According to rev-vdW-DF2, Si2H6 on Si-terminated tetragonal WSi2(112) with 12.9 preadsorbed O atoms per nm² (1.24 nm² surface supercell) (remark: the surface itself rearranges; may include a further rebuilding of the surface) has a minimum adsorbate–surface H–Si distance of 1.89 Å, a length of the longest Si-H bond within the adsorbed species of 1.55 Å and an intramolecular Si–Si bond length of the adsorbed species of 2.35 Å.